We ran r²SCAN-D4//ωB97X-D3(BJ) on the gas-phase protolysis of the hafnium complex Hf(N(CH<sub>3</sub>)<sub>2</sub>)4 by HCOOH to give Hf(N(CH<sub>3</sub>)<sub>2</sub>)3(HCOO) + HN(CH<sub>3</sub>)<sub>2</sub> (remark: the same calculation in ωB97M-V missed its lab check on transition metals' reaction enthalpies) and found that its reaction enthalpy at 298 K is -109.2 kJ/mol. When the fifth transition state in the aqueous cleavage of the Si-O bond of Si(NH2)2(OH)-OSiH3 (a cluster model of silicon oxynitride) by HF with H3PO4 (3 further explicit waters, etchant at 1 mol/L, its parts already together, associative path; at this point: H transfer) is calculated with B3LYP-D4/C-PCM, the Si-O distance (bond to the leaving group) is 1.841 Å and the magnitude of the imaginary frequency is 447 cm-1.